First-principles data

Compound, Case, Method, Remark, Fermi-contact hyperfine coupling a for silicon-29 [MHz], ²⁹Si dipolar hyperfine coupling T (A∥ = a_iso + 2T) [MHz]
silicon (Si), "pair made of a substitutional B impurity and an interstitial Cr atom, charge +1, spin 2, about Cs symmetry, nucleus: Si with 1 B at 2.19 Å, 3 Si at 2.38 to 2.45 Å and 1 Cr at 2.61 Å, 2.61 Å from the atom with the most spin", HSE06, the isotropic part lacks core polarization, 2.19, -2.00